crystal & case & theory & remark & result \\
\hline
Ru/o-Hf$_{0.5}$Zr$_{0.5}$O$_{2}$/Ru stack in short circuit ((111)-oriented Pca2_1 film, (0001)-oriented metal) & 6 cation planes thick, ordered alloy, at -1% biaxial strain, hcp Ru strained to fit the film, abrupt single-domain model, polarization counted from cubic fluorite & RPBE on r2SCAN+rVV10 geometries & the same calculation in r2SCAN+rVV10 missed its lab check; includes any change in the interface's bonding & ferroelectric modulation of the electron barrier height (polarisation away from minus towards the electrode) -0.21 eV \\
a shorted capacitor of polar (Pca21) Hf0.5Zr0.5O2 (001) between Ta(001) electrodes & 8 cation planes thick, ordered alloy, bcc Ta strained to fit the film, abrupt single-domain model, polarization counted from cubic fluorite & PBEsol with a finer k-mesh on r2SCAN+rVV10 geometries & the same calculation in r2SCAN+rVV10 missed its lab check; includes any change in the interface's bonding & ferroelectric modulation of the electron barrier height (polarisation away from minus towards the electrode) 0.30 eV \\
a shorted capacitor of polar (Pca21) Hf0.5Zr0.5O2 (111) between Pd(111) electrodes & 6 cation planes thick, ordered alloy, fcc Pd strained to fit the film, abrupt single-domain model, polarization counted from cubic fluorite & PBEsol with a finer k-mesh on r2SCAN+rVV10 geometries & the same calculation in r2SCAN+rVV10 missed its lab check; includes any change in the interface's bonding & ferroelectric modulation of the electron barrier height (polarisation away from minus towards the electrode) 0.15 eV \\
a shorted capacitor of polar (Pca21) Hf0.5Zr0.5O2 (001) between Ti-ended TiN(111) electrodes & 8 cation planes thick, ordered alloy, at -1% biaxial strain, rock-salt TiN strained to fit the film, abrupt single-domain model, polarization counted from cubic fluorite & TASK on r2SCAN+rVV10 geometries & the same calculation in r2SCAN+rVV10 missed its lab check; includes any change in the interface's bonding & ferroelectric modulation of the electron barrier height (polarisation away from minus towards the electrode) 0.15 eV \\
w-Al$_{0.67}$Sc$_{0.33}$N(0001) capacitor with RuO$_{2}$-terminated SrRuO$_{3}$(001) electrodes under short-circuit boundary conditions & 8 cation planes thick, ordered alloy with zigzag chains of the rarer cation, cubic perovskite SrRuO3 strained to fit the film, single domain & LDA on r2SCAN+rVV10 geometries & the same calculation in r2SCAN+rVV10 missed its lab check; the electrode is strained by up to 6.2%; an electrode reconstructed; an interface reacted; a band edge is near the Fermi level in r2SCAN+rVV10, so carriers may spill into the film; includes any change in the interface's bonding & ferroelectric modulation of the electron barrier height (polarisation away from minus towards the electrode) 1.22 eV \\
T-phase (P4mm) PbTiO$_{3}$ (001) layer between two grounded Pt (001) contacts & 9 cation planes thick, ending in TiO2, fcc Pt strained to fit the film, abrupt single-domain model & LDA on r2SCAN+rVV10 geometries & the same calculation in r2SCAN+rVV10 missed its lab check; the film is so thin that its interfaces distort its middle; a band edge is near the Fermi level in r2SCAN+rVV10, so carriers may spill into the film; includes any change in the interface's bonding & ferroelectric modulation of the electron barrier height (polarisation away from minus towards the electrode) 0.61 eV \\
BaTiO$_{3}$(001) thin-film capacitor (polar tetragonal P4mm phase) with Ru-terminated RuAl(001) electrodes at zero bias (short circuit) & BaO-terminated film of 17 cation planes, RuAl electrodes (CsCl structure) coherently strained to the film, sharp interfaces, monodomain & LDA on r2SCAN+rVV10 geometries & the same calculation in r2SCAN+rVV10 missed its lab check; the electrode is strained by up to 5.9%; carriers spilled into the film in r2SCAN+rVV10, so barriers and fields reflect a pinned band edge, not the interface; includes any change in the interface's bonding & ferroelectric modulation of the electron barrier height (polarisation away from minus towards the electrode) 0.17 eV \\
short-circuited TiC(001)/BaTiO$_{3}$(001)/TiC(001) heterostructure with BaTiO$_{3}$ in the tetragonal P4mm phase & 16 cation planes thick, ending in TiO2 below and BaO above, rock-salt TiC strained to fit the film, abrupt single-domain model, at the top electrode & LDA on r2SCAN+rVV10 geometries & the same calculation in r2SCAN+rVV10 missed its lab check; the electrode is strained by up to 8.2%; a band edge may be pinned at the Fermi level; sensitive to the k-mesh; carriers spilled into the film in r2SCAN+rVV10, so barriers and fields reflect a pinned band edge, not the interface; includes any change in the interface's bonding & ferroelectric modulation of the electron barrier height (polarisation away from minus towards the electrode) -0.31 eV \\
BaTiO$_{3}$(001) thin-film capacitor (polar tetragonal P4mm phase) with Ir-terminated IrAl(001) electrodes at zero bias (short circuit) & 16 cation planes thick, ending in TiO2 below and BaO above, CsCl-type IrAl strained to fit the film, abrupt single-domain model, at the bottom electrode & PBEsol with a finer k-mesh on r2SCAN+rVV10 geometries & the same calculation in r2SCAN+rVV10 missed its lab check; the electrode is strained by up to 6.2%; a band edge may be pinned at the Fermi level; carriers spilled into the film in r2SCAN+rVV10, so barriers and fields reflect a pinned band edge, not the interface; includes any change in the interface's bonding & ferroelectric modulation of the electron barrier height (polarisation away from minus towards the electrode) 0.35 eV \\
Mo/o-Hf$_{0.5}$Zr$_{0.5}$O$_{2}$/Mo stack in short circuit ((001)-oriented Pca2_1 film, (110)-oriented metal) & 8 cation planes thick, ordered alloy, bcc Mo strained to fit the film, abrupt single-domain model, polarization counted from cubic fluorite, with 1/6 O added for each outermost cation at its top interface, at the top electrode & r2SCAN+rVV10 & this method missed its lab check; includes any change in the interface's bonding & ferroelectric modulation of the electron barrier height (polarisation away from minus towards the electrode) -0.08 eV; thick-film-scaled ΔΦ$_{B}$ for electrons (P away from electrode − P toward electrode) -0.08 eV; eff. screening length -0.006 angstrom \\
a shorted capacitor of tetragonal (P4mm) PbZr0.5Ti0.5O3 (001) between Al(001) electrodes & 17 cation planes thick, ending in PbO, ordered alloy, fcc Al strained to fit the film, abrupt single-domain model & RPBE on r2SCAN+rVV10 geometries & the same calculation in r2SCAN+rVV10 missed its lab check; an electrode reconstructed; includes any change in the interface's bonding & ferroelectric modulation of the electron barrier height (polarisation away from minus towards the electrode) 0.71 eV \\
a shorted capacitor of wurtzite Al0.67Sc0.33N (0001) between Pt(111) electrodes & 8 cation planes thick, ordered alloy with zigzag chains of the rarer cation, fcc Pt strained to fit the film, abrupt single-domain model, with 1/3 N removed for each outermost cation at its top interface, at the top electrode & PBEsol on r2SCAN+rVV10 geometries & the same calculation in r2SCAN+rVV10 missed its lab check; a band edge may be pinned at the Fermi level; includes any change in the interface's bonding & ferroelectric modulation of the electron barrier height (polarisation away from minus towards the electrode) 1.21 eV \\
a shorted capacitor of wurtzite AlN (0001) between Ag(110) electrodes & 8 cation planes thick, fcc Ag strained to fit the film, abrupt single-domain model & LDA on r2SCAN+rVV10 geometries & the same calculation in r2SCAN+rVV10 missed its lab check; the electrode is strained by up to 7.0%; an electrode reconstructed; includes any change in the interface's bonding & ferroelectric modulation of the electron barrier height (polarisation away from minus towards the electrode) 1.29 eV \\
Pt(111)/w-AlN(0001)/Pt(111) capacitor in short circuit & 6-cation-plane slab, fcc Pt epitaxially strained to the slab, atomically abrupt contacts, no domain walls & RPBE on r2SCAN+rVV10 geometries & the same calculation in r2SCAN+rVV10 missed its lab check; the film is so thin that its interfaces distort its middle; an electrode reconstructed; includes any change in the interface's bonding & ferroelectric modulation of the electron barrier height (polarisation away from minus towards the electrode) -0.01 eV \\
Rh(111)/w-Al$_{0.67}$Sc$_{0.33}$N(0001)/Rh(111) capacitor in short circuit & film: 8 cation layers, single domain, alloy ordering: zigzag minority-cation chains, electrodes: FCC Rh strained to film, interfaces: abrupt & PBEsol on r2SCAN+rVV10 geometries & the same calculation in r2SCAN+rVV10 missed its lab check; includes any change in the interface's bonding & ferroelectric modulation of the electron barrier height (polarisation away from minus towards the electrode) -0.09 eV \\
(001)-oriented SrRuO$_{3}$/P4mm-BaTiO$_{3}$/SrRuO$_{3}$ heterostructure with RuO$_{2}$-terminated electrodes under short-circuit boundary conditions & ferroelectric thickness 13 cation layers, BaO terminal planes, cubic perovskite SrRuO$_{3}$ contacts strained to match the film, ideally abrupt interfaces, one domain & LDA on r2SCAN+rVV10 geometries & the same calculation in r2SCAN+rVV10 missed its lab check; sensitive to spin; a band edge may be pinned at the Fermi level; includes any change in the interface's bonding & ferroelectric modulation of the electron barrier height (polarisation away from minus towards the electrode) 0.50 eV \\
Pd/o-HfO$_{2}$/Pd stack in short circuit ((001)-oriented Pca2_1 film, (111)-oriented metal) & 8 cation layers thick, fcc Pd strained to match the film, abrupt interfaces, single domain, polarization referenced to cubic fluorite & r2SCAN+rVV10 & this method missed its lab check; the electrode is strained by up to 5.3%; an electrode reconstructed; includes any change in the interface's bonding & ferroelectric modulation of the electron barrier height (polarisation away from minus towards the electrode) -0.42 eV; thick-film-scaled ΔΦ$_{B}$ for electrons (P away from electrode − P toward electrode) -0.37 eV; eff. screening length -0.030 angstrom \\
W/o-Hf$_{0.5}$Zr$_{0.5}$O$_{2}$/W stack in short circuit ((001)-oriented Pca2_1 film, (110)-oriented metal) & abrupt-interface single-domain slab with 8 cation planes, ordered cation arrangement, +2% equibiaxial strain, film lattice imposed in plane on bcc W, zero of polarization at cubic fluorite & RPBE on r2SCAN+rVV10 geometries & the same calculation in r2SCAN+rVV10 missed its lab check; includes any change in the interface's bonding & ferroelectric modulation of the electron barrier height (polarisation away from minus towards the electrode) -0.32 eV \\
Hf/o-HfO$_{2}$/Hf stack in short circuit ((001)-oriented Pca2_1 film, (0001)-oriented metal) & 8 cation layers thick, hcp Hf strained to match the film, abrupt interfaces, single domain, polarization relative to cubic fluorite & RPBE on r2SCAN+rVV10 geometries & the same calculation in r2SCAN+rVV10 missed its lab check; the electrode is strained by up to 5.6%; includes any change in the interface's bonding & ferroelectric modulation of the electron barrier height (polarisation away from minus towards the electrode) -0.42 eV \\
a shorted capacitor of wurtzite AlN (0001) between N-ended MoN(0001) electrodes & 8 cation planes thick, NiAs-type MoN strained to fit the film, abrupt single-domain model & RPBE on r2SCAN+rVV10 geometries & the same calculation in r2SCAN+rVV10 missed its lab check; an electrode reconstructed; includes any change in the interface's bonding & ferroelectric modulation of the electron barrier height (polarisation away from minus towards the electrode) -0.72 eV \\
ferroelectric orthorhombic (Pca2_1) ZrO$_{2}$(111) sandwiched between short-circuited Si-terminated CoSi$_{2}$(111) electrodes & monodomain ferroelectric 6 cation layers thick, CoSi$_{2}$ (CaF2 structure) constrained to its in-plane lattice, abrupt interfaces, polarization with respect to Fm-3m fluorite & PBEsol with a finer k-mesh on r2SCAN+rVV10 geometries & the same calculation in r2SCAN+rVV10 missed its lab check; includes any change in the interface's bonding & ferroelectric modulation of the electron barrier height (polarisation away from minus towards the electrode) -0.10 eV \\
TiB$_{2}$(0001)/w-Al$_{0.75}$Sc$_{0.25}$N(0001)/TiB$_{2}$(0001) junction in short circuit with B termination of both electrodes & film thickness: 8 cation planes, alloy order: zigzag minority-cation chains, electrodes: AlB$_{2}$-type TiB$_{2}$ strained to the film, interfaces: abrupt, single domain & PBEsol with a finer k-mesh on r2SCAN+rVV10 geometries & the same calculation in r2SCAN+rVV10 missed its lab check; the electrode is strained by up to 6.8%; includes any change in the interface's bonding & ferroelectric modulation of the electron barrier height (polarisation away from minus towards the electrode) -1.19 eV \\
KNbO$_{3}$(001) thin-film capacitor (polar tetragonal P4mm phase) with Ru-terminated RuAl(001) electrodes at zero bias (short circuit) & KO-terminated film of 17 cation planes, RuAl electrodes (CsCl structure) coherently strained to the film, sharp interfaces, monodomain & spin-polarized r2SCAN+rVV10 on geometries relaxed without spin & the same calculation in r2SCAN+rVV10 missed its lab check; the electrode is strained by up to 5.8%; sensitive to the k-mesh; carriers spilled into the film in r2SCAN+rVV10, so barriers and fields reflect a pinned band edge, not the interface; includes any change in the interface's bonding & ferroelectric modulation of the electron barrier height (polarisation away from minus towards the electrode) 0.42 eV \\
a shorted capacitor of polar (Pca21) ZrO2 (001) between Ta-ended TaC(111) electrodes & 8 cation planes thick, rock-salt TaC strained to fit the film, abrupt single-domain model, polarization counted from cubic fluorite & spin-polarized r2SCAN+rVV10 on geometries relaxed without spin & the same calculation in r2SCAN+rVV10 missed its lab check; includes any change in the interface's bonding & ferroelectric modulation of the electron barrier height (polarisation away from minus towards the electrode) -0.60 eV \\
(001)-oriented SrIrO$_{3}$/P4mm-KNbO$_{3}$/SrIrO$_{3}$ heterostructure with SrO-terminated electrodes under short-circuit boundary conditions & ferroelectric thickness 17 cation layers, NbO$_{2}$ terminal planes, cubic perovskite SrIrO$_{3}$ contacts strained to match the film, ideally abrupt interfaces, one domain & TASK on r2SCAN+rVV10 geometries & the same calculation in r2SCAN+rVV10 missed its lab check; sensitive to the k-mesh; carriers spilled into the film in r2SCAN+rVV10, so barriers and fields reflect a pinned band edge, not the interface; includes any change in the interface's bonding & ferroelectric modulation of the electron barrier height (polarisation away from minus towards the electrode) 0.74 eV \\
Cr(110)/w-AlN(0001)/Cr(110) capacitor in short circuit & 8 cation layers thick, bcc Cr strained to match the film, abrupt interfaces, single domain & spin-polarized r2SCAN+rVV10 on geometries relaxed without spin & the same calculation in r2SCAN+rVV10 missed its lab check; includes any change in the interface's bonding & ferroelectric modulation of the electron barrier height (polarisation away from minus towards the electrode) -0.88 eV \\
(0001)-oriented wurtzite-type AlN between Co(0001) electrodes at zero bias & 8 cation planes thick, hcp Co strained to fit the film, abrupt single-domain model & r2SCAN+rVV10 & this method missed its lab check; an electrode reconstructed; includes any change in the interface's bonding & ferroelectric modulation of the electron barrier height (polarisation away from minus towards the electrode) -0.15 eV; thick-film-scaled ΔΦ$_{B}$ for electrons (P away from electrode − P toward electrode) -0.15 eV; eff. screening length -0.005 angstrom \\
a shorted capacitor of wurtzite GaN (0001) between Ti-ended TiB2(0001) electrodes & 8 cation planes thick, AlB2-type TiB2 strained to fit the film, abrupt single-domain model & PBEsol on r2SCAN+rVV10 geometries & the same calculation in r2SCAN+rVV10 missed its lab check; the electrode is strained by up to 5.2%; carriers spilled into the film in r2SCAN+rVV10, so barriers and fields reflect a pinned band edge, not the interface; includes any change in the interface's bonding & ferroelectric modulation of the electron barrier height (polarisation away from minus towards the electrode) -0.85 eV \\
Rh/o-HfO$_{2}$/Rh stack in short circuit ((001)-oriented Pca2_1 film, (111)-oriented metal) & 8 cation layers thick, fcc Rh strained to match the film, abrupt interfaces, single domain, polarization referenced to cubic fluorite & LDA on r2SCAN+rVV10 geometries & the same calculation in r2SCAN+rVV10 missed its lab check; the electrode is strained by up to 5.8%; includes any change in the interface's bonding & ferroelectric modulation of the electron barrier height (polarisation away from minus towards the electrode) -0.36 eV \\
a shorted capacitor of wurtzite AlN (0001) between Ti(0001) electrodes & 8 cation planes thick, hcp Ti strained to fit the film, single domain & PBEsol on r2SCAN+rVV10 geometries & the same calculation in r2SCAN+rVV10 missed its lab check; the electrode is strained by up to 5.9%; an interface reacted; includes any change in the interface's bonding & ferroelectric modulation of the electron barrier height (polarisation away from minus towards the electrode) -0.98 eV \\
ferroelectric orthorhombic (Pca2_1) ZrO$_{2}$(001) sandwiched between short-circuited Ni-terminated NiSi$_{2}$(001) electrodes & monodomain ferroelectric 8 cation layers thick, NiSi$_{2}$ (CaF2 structure) constrained to its in-plane lattice, abrupt interfaces, polarization with respect to Fm-3m fluorite & PBEsol with a finer k-mesh on r2SCAN+rVV10 geometries & the same calculation in r2SCAN+rVV10 missed its lab check; the electrode is strained by up to 5.8%; includes any change in the interface's bonding & ferroelectric modulation of the electron barrier height (polarisation away from minus towards the electrode) -0.11 eV \\
a shorted capacitor of tetragonal (P4mm) KNbO3 (001) between Pt(001) electrodes & 17 cation planes thick, ending in KO, fcc Pt strained to fit the film, abrupt single-domain model & LDA on r2SCAN+rVV10 geometries & the same calculation in r2SCAN+rVV10 missed its lab check; a band edge may be pinned at the Fermi level; includes any change in the interface's bonding & ferroelectric modulation of the electron barrier height (polarisation away from minus towards the electrode) 0.76 eV \\